First-principles data

Compound	Symmetry	Case	Theory	Result
SrZn12	I4/mmm	-	DFT (r2SCAN)	crystal density 7.02 g/cm³; E$_{hull}$ (compound itself excluded from the hull) 81 meV per atom; cohesive energy (E$_{coh}$) 1.64 eV/atom; DOS at the Fermi level 0.22 per eV per atom
AlGeTe	P-3m1	-	r2SCAN+D4	atomic volume 28 Å3/atom
Y$_2$Nb$_3$N	P4/nmm	-	DFT (r2SCAN)	theoretical band gap E$_g$ 0.0 eV
Sc2TiO5	Cmcm	-	r2SCAN, of the electrons alone, at long wavelengths	birefringence 0.064; refraction index 2.107
Li$_3$Hg$_2$Zn$_7$In$_3$S$_{15}$	Cm	-	DFT (r2SCAN)	crystal density 4.69 g/cm³; E$_{hull}$ (compound itself excluded from the hull) 40 meV per atom; cohesive energy (E$_{coh}$) 3.14 eV/atom
La$_5$Al$_3$Ti$_3$O$_{18}$	P-1	-	hybrid DFT (HSE06)	theoretical band gap E$_g$ 4.2 eV
CaSn$_2$Te$_3$	P-3m1	temperature: 300, doping: 20	scattering in proportion to the density of states in r2SCAN	thermoelectric power for 10²⁰ electrons/cm³ at 300 K assuming a relaxation time inversely proportional to the density of states -14 uV/K; S (p = 10²⁰ cm⁻³, T = 300 K, τ⁻¹ ∝ DOS) -1 uV/K
Mg$_3$Ta$_4$O$_{12}$F$_2$	C2/c	-	hybrid DFT (HSE06)	theoretical direct band gap 5.90 eV; theoretical E$_g$^SOC 5.77 eV
K3Ir9In3Sn8	P-6m2	-	r2SCAN+rVV10	crystal density 9.38 g/cm³; E$_{hull}$ (compound itself excluded from the hull) 87 meV per atom; cohesive energy (E$_{coh}$) 4.84 eV/atom; DOS at the Fermi level 0.67 per eV per atom
RhPtSb$_2$	P-6m2	-	DFT (r2SCAN)	modulus of rigidity 45 GPa; E 122 GPa
LiTaMo$_3$S$_8$	P6$_3$/mmc	-	DFT (r2SCAN)	crystal density 5.07 g/cm³; E$_{hull}$ (compound itself excluded from the hull) -20 meV per atom; cohesive energy (E$_{coh}$) 4.99 eV/atom
CaO2	I4/mcm	-	DFT (r2SCAN)	net magnetization 0.0 μB/atom
ordered MoSe$_{0.5}$S$_{1.5}$(11-20) surface	P3m1	-	r2SCAN+rVV10	surface formation energy 2.0 J/m²
Ir$_3$AuSn$_4$	Pmn2$_1$	-	DFT (r2SCAN)	bulk modulus B$_0$ 148 GPa
Ca$_2$MgSc$_2$HfO$_8$	P2$_1$/c	-	hybrid DFT (HSE06)	theoretical direct band gap 5.36 eV
SrO$_2$·8H$_2$O	P2/c	-	derived from HSE06, and from the study of self-trapping (r2SCAN+rVV10, with the carrier's self-interaction removed)	theoretical E$_g$ − STH level depth 2.06 eV